Q: What does r2SCAN+D3(BJ) give for triclinic C6H4ClNO2 (P1, #1)?
A: The longest distance from N to its first shell of neighbours is 1.338 Å.

Task: estimate the PBEsol result for monoclinic Br4Cl2NaTeTl (C2, #5).
Answer: hole mass (harmonic mean over directions) 1.062 m_e, shear modulus (Hill average) 3.85 GPa, Young's modulus (Hill average) 10.50 GPa, Poisson's ratio (Hill average) 0.365 and longitudinal speed of sound in a polycrystal 2.113 km/s

Q: What does r2SCAN+SOC give for Cu3Au-type InPt3 (+3.6% uniaxial strain along [001], other dimensions held)?
A: The density of states within about 0.2 eV of the Fermi level is 0.723 states/eV per atom, the mean Fermi velocity is 3.424 10⁵ m/s, the energy relative to the unstrained cell is 17.62 meV/atom and the uniaxial stress, positive in tension is 9.253 GPa.

Q: What does PET-OMat-S (machine-learned potential) give for tetragonal AlBW4 (I422, #97)?
A: The volume is 13.9 Å³/atom.

Q: What does AM05 give for tetragonal Cl2Cs2F4S (I4/m, #87)?
A: The energy of formation is -1.75 eV/atom.

Task: estimate the HISS result for Ta3W2 (I4/mmm) (on the lattice of Ta3Nb2).
Answer: density of states within about 0.2 eV of the Fermi level 0.774 states/eV per atom

Q: What does PBEsol+DMFT give for cubic tetracobalt nitride (Pm-3m, #221) (+0.8% biaxial strain in the (001) plane)?
A: The largest lasting moment of a d shell in the paramagnet is 1.756 μB and the largest instantaneous moment of a d shell is 1.932 μB.

Task: estimate the r2SCAN+rVV10 result for orthorhombic Co5Ti (Cmmm, #65) (remark: doubtful).
Answer: net moment 1.15 μB/atom